Computed values

DFT-LDA run on trigonal V₂O (No. 164) finished: DOS within ~0.2 eV of EF = 0.662 states/eV per atom, ⟨vF⟩ = 2.568 10⁵ m/s
MN15-L run on rhombohedral Sn₂HfSe₆ (No. 148), external pressure of 2 GPa finished: calculated Eg = 0.40 eV
r²SCAN+D3(BJ) run on rhombohedral Sb₄Se₂S (No. 166), external pressure of 1.5 GPa (remark: doubtful) finished: c-axis lattice parameter = 39.14 angstrom
PBEsol+SOC run on AlB2-type MnB₂, [0001]–[112̄0] shear strain: +1.12% finished: calculated Eg = 0.00 eV; vs observed: unstrained MnB2 (P6/mmm): band gap = 0 eV (a metal, no gap)
HSE06 hybrid DFT run on TaAu2 (P63/mmc) finished: DOS within ~0.2 eV of EF = 0.500 states/eV per atom, Hill-averaged shear modulus GH = 50.64 GPa, Young's modulus (Voigt–Reuss–Hill average) = 140.2 GPa, elastic modulus C11 = 292.5 GPa, elastic modulus C12 = 196.1 GPa, elastic modulus C13 = 130.0 GPa
PBEsol on HSE06 bands+SOC run on hexagonal ordered W₀.₅Mo₀.₅S₂ (No. 187) finished: mean mobility of electrons over crystal directions at room temperature = 206.9 cm2/V·s, basal-plane electron mobility at room temperature = 308.6 cm2/V·s, μn (∥ c, T = 300 K) = 3.627 cm2/V·s, electron mobility μe in the loading direction at room temperature = 308.6 cm2/V·s, mean electron mobility transverse to the applied stress at room temperature = 156.1 cm2/V·s, 300 K hole mobility μp, avg. over crystal directions = 600.3 cm2/V·s
r2SCAN meta-GGA run on tetragonal AlPt₆Mg (No. 123) finished: room-temperature resistivity = 19.1 uOhm cm
MACE-MPA-0 (machine-learned potential) run on tetragonal ordered Mg₀.₇₅Zn₀.₂₅O (No. 139) finished: atomic volume = 9.8 Å³ per atom
HISS run on tetragonal Ni₂PtCoFe₂ (No. 99), (110) biaxial strain, ε = -2.4% (remark: doubtful: it relaxed to a cell whose proportions differ from the given one's by over 8%) finished: DOS within ~0.2 eV of EF = 0.264 states/eV per atom, DOS spin polarization near EF = -20.84 %, largest on-site spin moment = 3.422 μ_B, E_strain = -33.26 meV atom⁻¹, mean in-plane stress (negative in compression) = -4.312 GPa
r²SCAN+D3(BJ)+SOC run on VSeBr (P21/m) finished: calculated Eg = 0.59 eV
PET-MAD-S 1.6 (machine-learned potential) run on tetragonal AgCdZrHf (No. 99) (remark: doubtful: it relaxed to a cell whose proportions differ from the given one's by over 8%) finished: bulk elastic modulus = 84 GPa
r2SCAN meta-GGA run on tetragonal ordered CdGe₀.₅Si₀.₅N₂ (No. 82), fixed Zn₂GeSiN₄ cell finished: static dielectric constant ε0 = 8.7